First-principles data

Formula; Space group; Case; Method; Remark; Result
Sr₂FeAlO₆; #123; -; r²SCAN; -; "mass density 5.39 g cm⁻³; signed distance to the hull of all other phases (positive above) 18 meV per atom; cohesive energy (E_coh) 5.48 eV/atom; DOS at E_F 0.25 per eV per atom"
Ba₈Sr₇Bi₈In₈TiO₄₈(100); #1; -; r²SCAN; may be polar; γ_surf 1.1 J/m2
Ca₂ZnTeS₂; #36; -; HSE; -; theoretical bandgap energy 3.4 eV
CoNiGa₂; #123; -; r²SCAN; -; "site magnetic moment (max.) 0.90 μ_B; net magnetization 0.21 T; modulus of the electron spin polarization P(E_F) 7 %; energy of the lowest non-ferromagnetic order relative to the ferromagnetic state 23 meV per magnetic atom"
Nb₅Ge; #65; boron interstitial defect (Bᵢ); r²SCAN; -; "single-atom boron binding energy in the host -0.30 eV; volume change on inserting one B atom 10.9 Å3; change in total magnetic moment of the cell on adding one B atom 0.00 μ_B"
Fe₄Zn; #87; -; r²SCAN; -; atomic volume 12 Å³ per atom
CaIn₂P₂; #194; -; DD-r²SCANH with spin-orbit coupling; -; theoretical bandgap energy 1.3 eV
NaNb₆Se₈; #147; -; r²SCAN; -; surface energy γ of the lowest-energy face in its most stable termination 0.35 J/m2